First-principles data

When N2O* → N2* + O* on Rh(111) at an hfac precoverage of 1.3 nm⁻² (1.57 nm² cell, hfac: hexafluoroacetylacetonate) is calculated with rev-vdW-DF2 (remark: this method missed its lab check on clean surfaces' barriers), the intrinsic activation energy of the surface step, from the adsorbed reactant is 0.09 eV, the E_TS − E(separately adsorbed products) is 2.75 eV and the transition-state level on the energy profile, with the gas-phase reactant as zero is -0.39 eV.